Within r²SCAN+SOC, Ti$_2$NbAlC$_2$ in P6$_3$mc is found to have a volume of 12.9 Å³/atom. Within BLYP, Sr$_2$Al$_2$Si$_2$P$_3$N$_3$ in P1 (remark: doubtful: it includes the strain energy of another functional's geometry) is found to have a formation energy of -0.89 eV/atom. Within OFR2, TiSi in P4/mmm (on the lattice of TiAl) (remark: doubtful) is found to have a mean Fermi velocity of 4.245 10⁵ m/s. Ti3Zn2In in P4/mmm was studied in PBEsol, where its volume equals 16.0 Å³/atom.